Computed values

amorphous SiO2 with 1.4 free OH per nm², reaction Si* + CH3SH(g) → Si(SCH3)* + H* (on O) at a top Si atom (originally bonded to 4 O), 1.45 nm² cell
functional: r2SCAN+rVV10
remark: not checked against measurements; one patch of a glass that a learned potential made; the site is in a strained three-membered ring; the surface is metastable, as it has a lower form
reaction energy of the ligand's uptake: -1.20 eV

diamond cubic Si [Fd-3m], B on Si's site next to interstitial Fe, charge +1, spin 2, about Cs symmetry, nucleus: Si with 4 Si at 2.36 to 2.40 Å and 1 Fe at 2.87 Å, 2.87 Å from the atom with the most spin, mean of 2 alike
functional: HSE06
remark: the isotropic part lacks core polarization
isotropic ²⁹Si hyperfine coupling a: -6.03 MHz
axial ²⁹Si hyperfine coupling b (A∥ = a + 2b): -0.61 MHz

InGaZnO₄ [P2/m], Zn-on-Ga antisite defect (ZnGa), ordered cations, spin moment of 2 μB in the +1 charge state and 1 μB in the 0 charge state, with the +1 state in a metastable geometry
functional: HISS + one-dimensional multiphonon theory with HSE06 coupling
remark: from an extrapolated curve; near or past the s-wave limit, so it only shows fast capture; such values missed their lab check badly, and real capture can be far faster
direct multiphonon capture cross-section at 300 K (hole capture at charge 0): 1.5e-15 cm²

interstitial-site C at the 70° asymmetric boundary joining (10 -6 -4 1) and (8 -6 -2 -9) grain surfaces in Ru (hcp), MLIP stability rank 1/94 (rank 1 most stable), solute coverage 0.99 atoms/nm²
functional: LAK + Landauer transport
remark: the same calculation in r2SCAN missed its lab check on pure metals' clean boundaries
specific resistance added to the clean boundary's: -0.019 fΩ m²
specific resistance: 0.746 fΩ m²
mean electron reflection probability (incident from the (10 -6 -4 1) grain): 51.2 %
mean electron reflection probability (incident from the (8 -6 -2 -9) grain): 57.0 %
Landauer conductance per area: 0.7254 ×10¹⁵ S/m²